Calculations on monoclinic HfO2 (110) twin boundary, Ti on Hf site (most stable site, charge 0, one solute atom per 1.15 nm²) with r2SCAN yield a shortest Ti-O distance from the solute of 1.85 Å, a Bader partial charge of the Ti impurity atom of 2.34 e and a volume of the Voronoi polyhedron around the Ti solute of 8.7 Å³.